{"formula": "amorphous InGaZnO4 of low density (5.53 g/cm³)", "case": "O atom (bonded to 2 In and 1 Zn; 3.95 Å from the defect) at an O vacancy holding two H (charge +2; as one H on metal and a hydroxyl; the missing O was bonded to 2 In and 1 Zn; nearest metals In at 2.1 Å, In at 2.1 Å, Zn at 2.6 Å, Zn at 3.6 Å and Zn at 3.6 Å)", "xc": "LAK on r2SCAN geometries", "remark": "such values missed their lab check; a learned potential made the glass", "quadrupole coupling C_Q of ¹⁷O [MHz]": 4.65}